According to HSE06 + one-dimensional multiphonon theory, Si on Hf's site in HfO2 (Pca21) (net spin 0 μB at charge 0 and 1 μB at charge -1, in a metastable form at charge 0) (remark: from an extrapolated curve; such values missed their lab check badly, and real capture can be far faster) has a direct multiphonon capture cross-section at 300 K (electron capture at charge 0) of 1.9e-15 cm², a direct multiphonon capture cross-section at 150 K (electron capture at charge 0) of 1.3e-15 cm², a direct multiphonon capture cross-section at 450 K (electron capture at charge 0) of 2.4e-15 cm², a direct multiphonon capture coefficient at 300 K (electron capture at charge 0) of 1.6e-08 cm³/s and an activation energy of the capture cross-section near 300 K (electron capture at charge 0) of 0.02 eV.